DFT results

Pca2₁ ZrO$_2$ with 6.25% Mg on cation sites, compensated by vacancies on 3.12% of O sites, (111) film, 0% biaxial strain, one Zr$_{30}$Mg$_2$O$_{62}$ SQS | r²SCAN+rVV10 | mean bond distance of Mg to its bonded neighbours 2.087 Å